As measured, unstrained Ga2O3 (C2/m) has a band gap of 4.9 eV (bulk). monoclinic gallia (-2.4% uniaxial strain along [100], other dimensions held) was studied in DFT (PBEsol), where its calculated band gap equals 2.40 eV. Within hybrid DFT (HSE06), Lu3Bi2SbO6 (space group C2/m, no. 12) is found to have a calculated band gap of 0.00 eV. Within hybrid DFT (HSE06), SrMgPdSi2 (space group I-4m2, no. 119) is found to have a calculated band gap of 0.00 eV. In experiments on TaB (Cmcm), the band gap is 0 eV (a metal, no gap). CrB-type tantalum monoboride was studied in AM05, where its calculated band gap equals 0.00 eV. Within hybrid DFT (HSE06), Be2Hg2STe3 (space group Pmm2) (-3% biaxial strain in the (001) plane, other dimensions held) is found to have a calculated band gap of 1.01 eV. Within r²SCAN+SOC, ZrNi6Al (space group P4/mmm, no. 123) (at 8 GPa) is found to have a calculated band gap of 0.00 eV. Within hybrid DFT (HSE06), BaCuGe2 (space group R-3m, no. 166) is found to have a calculated band gap of 0.00 eV. Within hybrid DFT (HSE06), V4WRu (space group P4/mmm) is found to have a calculated band gap of 0.00 eV.